When a surface Ru atom (bonded to 9 Ru, and to Cl and Nb of the adsorbate; 0.1 Å above the adsorbate-free surface's top heavy atom; one of 2 alike) beside intact adsorbed NbCl5 on bare Ru(0001) surface (surface concentration Γ = 0.99 nm⁻²) is calculated with r2SCAN+rVV10, the d_min(Ru–Ru) is 2.63 Å, the longest Ru–Ru bond length is 2.77 Å, the d(Ru–Cl_ads) is 2.42 Å and the d(Ru–Nb_ads) is 2.94 Å.
When HF-mediated Si–O bond scission in aqueous Si(OH)3-OSn(OH)3 (a molecular model of tin silicate) (3 added explicit waters, c(etchant) = 1 mol/L, along the associative path) is calculated with ωB97M-V/SMD//B3LYP-D4 (remark: this method missed its lab check; includes the metal's uptake of water; the metal may hold too few waters; forms with a further bridge, which can be much lower, were left out), the Gibbs energy change ΔG for forming the prereaction complex from the separated reactants at 25 °C is -42.7 kJ/mol, the ΔG_TS1 relative to the sum of the isolated reactants (Si–F bond making, T = 25 °C) is 14.9 kJ/mol, the free energy of the adduct intermediate relative to the isolated reactants at 25 °C is -39.1 kJ/mol, the Gibbs free energy of TS2 (Si–O bond cleavage) relative to the separated reactants at 25 °C is -21.4 kJ/mol and the G(product complex) − G(separated reactants) at 25 °C is -36.2 kJ/mol.
We ran transition-state theory with Eckart tunneling on ωB97M-V//ωB97X-D3(BJ) (ωB97X-V for some structures) on the gas-phase reaction MoOCl4 + SiH3OH → Mo(OSiH3)(OH)Cl4 (second reactant: a molecular model of a lone silanol, in its smallest model; surface modeled: silica) (remark: not checked against measurements) and found that its log10 of the per-collision reaction probability at 100 °C in the high-pressure limit is -19.8, its log10 of the per-collision reaction probability at 200 °C in the high-pressure limit is -16.8, its log10 of the per-collision reaction probability at 300 °C in the high-pressure limit is -14.8 and its log10 of the per-collision reaction probability at 400 °C in the high-pressure limit is -13.4.
We ran LAK on F on N's site in a stack of orthorhombic Hf0.5Zr0.5O2 between TiN(111) electrodes with 5.6 more O per nm² (1.0 Å inside the electrode from interface 1, at a site bonded to 6 Ti, 6.3×10¹³ per cm²) (remark: one site in one model; the oxide holds a little charge at the Fermi level; only its sign was checked against measurements) and found that its change in the barrier to electrons at the gate electrode (positive when the effective work function goes up) is 0.03 eV.
We ran r2SCAN on Ti on the Al site in scandium aluminum nitride (ScAl7N8) (Cm, No. 8) (ordered-alloy cell, site 2a, N coordination number 4, mean interatomic distance to these N atoms 1.91 Å) and found that its Bader charge of the Ti atom in charge state +1 is 2.06 e, its Bader charge of the Ti atom in charge state 0 is 1.79 e and its Bader charge of the Ti atom in charge state -1 is 1.49 e.
We ran HSE06 on a Pt interstitial defect in β-Si3N4 (P63/m, No. 176) (charge-state-specific ground-state geometry) (remark: not checked against measurements) and found that its ΔE^f (q = 0, hydrostatic, ΔV/V_0 = -1.5%) is 85 meV, its ΔE^f (q = 0, hydrostatic, ΔV/V_0 = +1.5%) is -80 meV, its formation enthalpy change of the defect in charge state 0 with -2% equibiaxial strain in the (001) plane is 136 meV, its formation enthalpy change of the defect in charge state 0 with +2% equibiaxial strain in the (001) plane is -88 meV, its change in defect formation energy at -1% strain under uniaxial stress along [100] for charge state 0, most favorable orientation is 16 meV and its change in defect formation energy at +1% strain under uniaxial stress along [100] for charge state 0, most favorable orientation is -16 meV.
We ran HISS on Te on Si's site in diamond cubic Si (Fd-3m) (net spin 0 μB at charge +2 and 1 μB at charge +1) (remark: such values missed their lab check) and found that its relaxation energy in charge state +2, from the equilibrium geometry of charge state +1 is 0.03 eV, its Huang–Rhys factor S for relaxation in charge state +2 from the geometry of charge state +1 is 0.73, its energy of the effective phonon mode at charge +2, 1D configuration coordinate for the +2/+1 transition is 39 meV, its relaxation energy in charge state +1, from the equilibrium geometry of charge state +2 is 0.03 eV, its Huang–Rhys factor S for relaxation in charge state +1 from the geometry of charge state +2 is 0.70 and its energy of the effective phonon mode at charge +1, 1D configuration coordinate for the +2/+1 transition is 38 meV.
We ran LAK on r2SCAN geometries on a Ga atom (neighbours O at 1.95, 1.97, 2.05, 2.07 and 2.07 Å; H at 1.70 Å; nearest metal Ga at 3.02 Å; 1.7 Å from the defect) at interstitial H (charge -1; as H on metal; nearest metals Ga at 1.7 Å, Zn at 1.8 Å, Ga at 2.9 Å, Zn at 2.9 Å and Ga at 3.2 Å) in amorphous InGaZnO4 (remark: such values missed their lab check; a learned potential made the glass; usually not the lowest form at this charge) and found that its ⁷¹Ga quadrupolar coupling constant C_Q is 7.6 MHz and its electric field gradient asymmetry parameter is 0.54.